The C_{O} defect in cubic SnO2 (Pa-3) was studied in DD-RSH-CAM (remark: further charges may be stable), where its (+1/0) donor level above the valence band equals 3.42 eV and its (+1/0) donor level below the conduction band equals 0.00 eV.

The (10-14) surface of rhombohedral O15 Sc16 (R-3m) (terminated by Sc8O7 over Sc8O8) was studied in r2SCAN, where its work function equals 2.43 eV.

InBF4 (Pnma) was studied in r2SCAN, where its nearest-neighbour B–F distance equals 1.39 Å and its nearest-neighbour In–F distance equals 2.82 Å.

An isolated Ca solute atom in L12 Ni3Ge was studied in r2SCAN (remark: it replaces Ge), where its heat of solution ΔH_sol at the solubility limit equals 2.39 eV and its volume change equals 9.3 Å³ per solute atom.

Within HSE06, the (111) surface of MgSc2Se4 spinel (terminated by a half layer of Sc over Mg, from the bulk band edges) is found to have a VBM depth below vacuum of 5.70 eV.

Within PBE0, the Sr_{Zr}-Ga_{Zr} associate in monoclinic ZrO2 (P2_1/c) (remark: the host may rearrange around Ga_Zr–Sr_Zr(-1); the host may rearrange around Sr_Zr(0)) is found to have an Eb for Ga_{Zr}⁻¹ + Sr_{Zr}⁰ ⇌ (Ga_{Zr}–Sr_{Zr})⁻¹ (energy cost of separating the pair) of 1.45 eV.

Within r2SCAN, a statistically disordered mixed crystal of PdGe0.5Si0.5 (Pnma) is found to have an average volume per atom of 15.4 Å³ per atom.

Within r2SCAN+rVV10, Nb/Te site exchange in monoclinic NbTe2 (C2/m) (charge: 0) (remark: ends as another defect, in which an exchanged atom lies far from the site that it was given) is found to have a total energy change on exchanging the positions of two nearby atoms of 3.74 eV.

A random alloy of Zr0.925Si0.075O2 (P21/c) was studied in r2SCAN, where its mean Zr–O NN distance equals 2.17 Å and its mean Si–O NN distance equals 2.06 Å.

The (10-12) surface of hexagonal Cu1 La1 Sn1 (P6_3/mmc) (terminated by CuSn over 2 La) was studied in r2SCAN, where its shift of the outer Cu atoms toward the vacuum, relative to the slab midplane equals -0.92 Å and its shift of the outer Sn atoms toward the vacuum, relative to the slab midplane equals -0.28 Å.

The (111) surface of Ba2LuIrO6 (Fm-3m) (ending in half a plane of Lu over BaO3) was studied in r2SCAN, where its local magnetic moment of the topmost Ir atoms equals 0.76 Bohr magnetons.

Within r2SCAN+rVV10, a random alloy of Ca4Bi1.467P0.533O (I4/mmm) is found to have an average volume per atom of 24.9 Å³ per atom.

Within r2SCAN+rVV10, the (100) surface of beta-PtI2 (terminated by I over Pt, I and I, from the bulk band edges) is found to have a VBM depth below vacuum of 5.63 eV.

The (201) surface of monoclinic La5 N1 O2 S4 (C2/m) (terminated by S over N) was studied in r2SCAN, where its calculated band gap energy at the crystal face equals 1.60 eV.

monoclinic Mn1 Pt1 Se4 (C2/m) was studied in r2SCAN+rVV10, where its monolayer EA equals 4.86 eV, its overall nucleus-to-nucleus thickness of the 2D sheet equals 2.76 Å, its repeat distance per layer in the bulk equals 5.54 Å and its minimum interlayer atom–atom distance equals 3.51 Å.

The V_{N}⁰ defect in monoclinic N5 Y6 (C2/m) (N-rich environment, lattice site 4h, frac. coords 0 0.17 0.5) was studied in r2SCAN, where its E_f equals 4.35 eV.

Within HSE06, the (0001) surface of rhombohedral Se2 Te1 (R-3m) (terminated by Se over Te, from the bulk band edges) is found to have a CBM depth below vacuum of 5.11 eV.

The Zn_{In}-Zn_{In} associate in zinc blende InP (F-43m) was studied in HSE06 (remark: the host may rearrange around Zn_In–Zn_In(0); shallow levels aren't counted), where its max. stable charge state equals 0 e.

Within r2SCAN with HSE06 band edges, Ti vacancy in BaMg3TiN4 (Cm) (in the growth that favours it most) (remark: further charges may be stable) is found to have a formation energy ΔEf with the Fermi level at the center of the bandgap of 5.08 eV.

The (101) surface of tetragonal Eu1 Pd2 Si2 (I4/mmm) (terminated by a half layer of Eu over Pd) was studied in r2SCAN, where its work function equals 2.64 eV.

Within r2SCAN, the (20-1) surface of monoclinic Al2 Cu2 S3 Se1 (C2) (terminated by S over Al, from the bulk band edges) is found to have a VBM depth below vacuum of 5.66 eV.

The V_{N}⁰ defect in cubic N1 Nb1 (Fm-3m) (N-rich regime) was studied in r2SCAN, where its unrelaxed E_form equals 1.39 eV and its total magnetic moment change ΔM equals 0.0 Bohr magnetons.

triclinic C30H34Co2N4O8 (P-1) was studied in r2SCAN+rVV10, where its exfoliation energy normalised by in-plane area equals 15.1 meV Å⁻², its E_exfol/atom equals 22 meV/atom, its ionization potential (IP) of the isolated layer equals 4.45 eV and its monolayer EA equals 2.77 eV.

The Li_{i} defect in rhombohedral Hf1 S2 (R-3m) (in the growth limit that most favours this defect) was studied in r2SCAN+rVV10 with HSE06 band edges (remark: Its formation energy is below zero at every Fermi level, so either the crystal takes up this defect in bulk, or a competing phase that would limit it isn't listed), where its formation energy ΔEf with the Fermi level at the center of the bandgap equals -1.01 eV.